compound & symmetry & case & functional & remark & m$_h$* (harmonic average over directions) [m₀] \\
\hline
KLaHfZrO6 & F-43m & - & WC & doubtful & 1.351 \\
K2NaAsCl6 & No. 225 & under an applied pressure of 4 GPa & r2SCAN meta-GGA & - & 2.046 \\
In2Al3BN6 & Cm & - & DFT-LDA & doubtful & 0.680 \\
Ge$_2$ZrTiO$_6$ & P4mm & - & r2SCAN meta-GGA & - & 0.688 \\